DFT results

Crystal, Space group, System, Theory, Remark, Result
interstitial O in amorphous In-Ga-Zn oxide (In:Ga:Zn = 4:2:3), -, "at a site where it rests at charge 0 as a peroxide ion, with O bonded to In at 2.12 Å, In at 2.20 Å, In at 2.55 Å, and O bonded to Zn at 1.94 Å, In at 2.18 Å, Ga at 2.23 Å", HSE06, "a learned potential made the glass; not checked against measurements, and a related check on crystals missed; a single hole may be bound too weakly; one site in one model; includes a lasting rearrangement of the glass", effective correlation energy U -0.88 eV
Ge(111):H (1 H per top Ge), -, "etch step (*Ge)3GeH + HCl(g) → (*Ge)3GeCl + H2(g) (HCl replacing H), 1.25 nm² surface cell", HSE06-D3(BJ)//r2SCAN+rVV10, r2SCAN+rVV10 missed its lab check on barriers, "activation barrier (from the adsorbed state) 1.28 eV; transition-state energy (relative to the separated reactants) 1.10 eV; reverse barrier (from the adsorbed products) 1.85 eV; overall barrier (largest rise from any state to a later one, desorption included) 1.28 eV"
Si_Ga defect in a free-standing GaS monolayer, -, -, HSE06, -, most stable charge with Fermi level in mid gap 1 e; highest stable charge 1 e; lowest stable charge -1 e
chlorine-covered α-cristobalite SiO2(101) at 4.9 Cl atoms/nm², -, "etch step (*O)3SiCl + HF(g) + H2O(g) → (*O)3SiF + HCl(g) + H2O(g) (HF replacing Cl, with H2O as the proton's relay), 1.63 nm² surface cell", HSE06-D3(BJ)//r2SCAN+rVV10, -, "computed gap of the thin slab with its surface states (before the step) 7.76 eV; highest occupied level of the slab (before the step, relative to vacuum) -9.28 eV; lowest unoccupied level of the slab (before the step, relative to vacuum) -1.52 eV; computed gap of the thin slab with its surface states (at the transition state) 7.29 eV; computed gap of the thin slab with its surface states (after the step, with any gaseous product gone) 7.76 eV; highest occupied level of the slab (after the step, with any gaseous product gone, relative to vacuum) -9.33 eV"
diamond cubic Si, Fd-3m, "Cd on Si's site, charge -1, spin 1/2, about Cs symmetry, nucleus: Si with 3 Si at 2.32 to 2.35 Å and 1 Cd at 2.49 Å, 4.07 Å from the atom with the most spin, mean of 2 alike", r2SCAN on HSE06 geometries, sensitive to the k-mesh; the isotropic part lacks core polarization, isotropic ²⁹Si hyperfine coupling a -13.1 MHz; axial ²⁹Si hyperfine coupling b (A∥ = a + 2b) -5.29 MHz
bare (110) face of molybdenum, -, "reaction InCp → C5H4In* + H* (by C-H scission; InCp = (cyclopentadienyl)indium), surface cell area 1.12 nm², p = 10 Pa", transition-state theory on r2SCAN+rVV10, this method missed its lab check on sticking probabilities; a higher saddle may lie on the way; the adsorbed molecule has a nearly broken bond; with estimated vibrations, "log10 of the net rate per site in s⁻¹, ignoring competing reactions (150 °C) 4.3; log10 of the net rate per site in s⁻¹, ignoring competing reactions (250 °C) 4.2; log10 of the net rate per site in s⁻¹, ignoring competing reactions (350 °C) 4.2; log10 of the net rate per site in s⁻¹, ignoring competing reactions (450 °C) 4.2"
gas-phase dissociative electron attachment e⁻ + TaF5(PMe3) → TaF4(PMe3)⁻ (as loosely held pieces) + F, -, -, r2SCAN-D4//ωB97X-D3(BJ), not checked against measurements, thermochemical threshold energy at 0 K 5.39 eV
a-Ga-Zn-O (cation ratio Ga:Zn = 5:1), -, "O atom (bonded to 3 Ga and 1 Zn; 3.23 Å from the defect) at interstitial H (charge -1; as H on metal; nearest metals Zn at 1.7 Å, Ga at 1.7 Å, Zn at 3.1 Å, Ga at 3.2 Å and Zn at 3.2 Å)", HSE06 on r2SCAN geometries, such values missed their lab check; a learned potential made the glass; usually not the lowest form at this charge; includes a lasting rearrangement of the glass, quadrupole coupling C_Q of ¹⁷O -2.22 MHz
a-In–Ga–Zn–O with cation ratio In:Ga:Zn = 5:1:3, -, "O atom (bonded to 4 In at 2.18 to 2.47 Å), defect-free, melt-quenched sample 1", r2SCAN, such values missed their lab check; a learned potential made the glass, quadrupole coupling C_Q of ¹⁷O 2.69 MHz; field-gradient asymmetry η 0.85
a-In–Ga–Zn–O with cation ratio In:Ga:Zn = 1:4:1, -, "O atom (bonded to 1 In, 2 Ga and 1 Zn at 1.93 to 2.35 Å), defect-free, melt-quenched sample 2", r2SCAN, such values missed their lab check; a learned potential made the glass, quadrupole coupling C_Q of ¹⁷O -2.05 MHz; field-gradient asymmetry η 0.34
"free-standing HfO2 slab (parent phase: tetragonal P42/nmc, orientation: (001), cation layers: 6)", -, "indices for (a, b, c) = (3.6, 3.6, 5.2) Å, 2 H2O(ads) per 25 Å² on each side", r2SCAN+rVV10, "not checked against measurements; the film left that phase as it relaxed, and what it became depends on the search; sensitive to the arrangement of H", mean cation Bader charge in cation layer 1 (counted from the face with the higher vacuum level) 2.65 e; mean cation Bader charge in cation layer 2 (counted from the face with the higher vacuum level) 2.65 e; mean cation Bader charge in cation layer 3 (counted from the face with the higher vacuum level) 2.65 e; mean cation Bader charge in cation layer 4 (counted from the face with the higher vacuum level) 2.65 e; mean cation Bader charge in cation layer 5 (counted from the face with the higher vacuum level) 2.65 e; mean cation Bader charge in cation layer 6 (counted from the face with the higher vacuum level) 2.64 e
Ru2Al3, #139, "random substitution of aluminum by ruthenium, defect-to-lattice-site ratio 3.0:100, corresponding to 5% of the aluminum positions", PBEsol, -, shortest distance from Ru to the nearest Ru 2.43 Å; shortest distance from Ru to the nearest Al 2.48 Å; shortest distance from Al to the nearest Al 2.66 Å
"IM2 (aqueous Si–O cleavage by HF2⁻, Si(OH)3-OSiH3 cluster model of SiO2)", -, "2 further explicit waters, etchant at 1 mol/L, associative path; at this point: adduct", B3LYP-D4/C-PCM, -, Si-O distance (bond to the leaving group) 1.888 Å; Si-F distance (new bond) 1.706 Å; angle between the new bond and the bond to the leaving group 176 degrees
a-In-Zn-O (cation ratio In:Zn = 5:1), -, "O vacancy holding two H (charge +1; as two H on metals; the missing O was bonded to 4 In and 1 Zn; nearest metals Zn at 1.9 Å, In at 2.4 Å, In at 2.6 Å, In at 2.8 Å and In at 2.8 Å)", LAK on r2SCAN geometries, not checked against measurements; a learned potential made the glass; the structure isn't a minimum in HSE06; this form is never the stable one in HSE06, "standard deviation of the whole ESR pattern from In, Ga and H hyperfine splittings 31.7 mT; standard deviation of the whole ESR pattern from In, Ga and H hyperfine splittings (without the nucleus that adds most) 20.0 mT; participation ratio of the spin (as a share of a cell of about 170 atoms) 0.061"
"the aqueous conversion of [Ag(NH2OH)2(H2O)]⁺ (T-shaped, singlet, ligand bound by 2 amine N, protonated at O on N ×2) to [Ag(NH2OH)2]⁺ (linear, singlet, ligand bound by 2 amine N, protonated at O on N ×2)", -, "balanced by liquid water; ligand, in any protonation state: hydroxylamine", r2SCAN-D4/SMD//B3LYP-D4 with no outer waters, not checked against measurements, standard Gibbs energy change at 25 °C 3.2 kJ/mol
the aqueous cleavage of the Si-O bond of Si(OSiH3)F2-OSiH3 (a cluster model of SiO2) by HF2⁻ with NH4⁺, -, "3 further explicit waters, etchant at 1 mol/L, its parts already together, associative path", PBE0-D3(BJ)/SMD//B3LYP-D4, this method missed its lab check; the change with temperature is unreliable, "log10 of the Eyring rate per bond in s⁻¹ (80 °C, 1 mol/L of preassociated etchant) 4.9"
surface reaction Si2H6(ads) + I(ads) → SiH3SiH2(ads) + HI(ads) on Si-terminated TiSi(210) (lattice parameters b < c < a), -, -, harmonic transition-state theory on rev-vdW-DF2, "this method missed its lab check on barriers; an adsorbate has partly split; the barrier may be far too high, as the path may not begin at the reactant's lowest pose; only an estimate, as no saddle converged", "log10 of the forward rate constant in s⁻¹ (200 °C, per site at unit coverages) -6.1; log10 of the forward rate constant in s⁻¹ (300 °C, per site at unit coverages) -2.5; log10 of the forward rate constant in s⁻¹ (400 °C, per site at unit coverages) 0.1"
the gas-phase dissociation SeMeBr → SeMe + Br, -, -, r2SCAN-D4//ωB97X-D3(BJ), not checked against measurements, bond dissociation energy at 0 K 2.23 eV
gas-phase reaction Ge2H6 → GeH2(GeH3) + H, -, -, a collision-limit estimate on PBE0-D3(BJ), not checked against measurements, log10 of an upper bound on the high-pressure rate constant in s⁻¹ (200 °C) -19.0; log10 of an upper bound on the high-pressure rate constant in s⁻¹ (300 °C) -12.6; log10 of an upper bound on the high-pressure rate constant in s⁻¹ (400 °C) -8.1
(21-34) twin boundary in WC-type WC, -, -, r2SCAN, -, shortest C-C distance 1.53 Å; shortest C-W distance 1.98 Å; shortest W-W distance 2.55 Å
gaseous WCl5(NEtMe), -, name: pentachloro(ethylmethylamido)tungsten, ωB97X-D3(BJ), -, shortest W-Cl distance (center to ligand) 2.295 Å; longest W-Cl distance (center to ligand) 2.321 Å; W-N distance 1.917 Å; smallest Cl-W-Cl angle 88 degrees; largest Cl-W-Cl angle 179 degrees; smallest Cl-W-N angle 88 degrees
surface decomposition of SiH3Br* to SiH2Br* + H* on the Si termination of TiSi2(111) in the C54 phase, -, -, RPBE//rev-vdW-DF2, "a pose with a barely broken bond is lower; the saddle is mainly another motion than the bond's breaking; the reactant is unbound in this method, so this means little", activation barrier from the adsorbed reactant 0.33 eV
displacement of 2 H2O from [Pd(H2O)4]²⁺(aq) by C2H8N2(aq) to form [Pd(C2H8N2)(H2O)2]²⁺(aq), -, "ligand, in any protonation state: ethylenediamine", LC-ωPBE-D3(BJ)/SMD//B3LYP-D4 with no outer waters, the same calculation in ωB97M-V/SMD missed its lab check; the method's mean absolute error on like measurements is 8.8 log units, log10 of the binding constant at 25 °C 34.2
Nb in place of Hf at the 180° domain wall on (100) in polar orthorhombic (Pca21) HfO2, -, "with the tetragonal pattern kept and the polar layers in register, charge +1, defect at (0, 0, 0) of the non-polar parent's cell, one defect per 51 Å² of wall, wall moving with oxygen staying in its cation tetrahedron", r2SCAN+rVV10, not checked against measurements; depends on the cell's width, barrier for the same area of wall without the defect 0.308 eV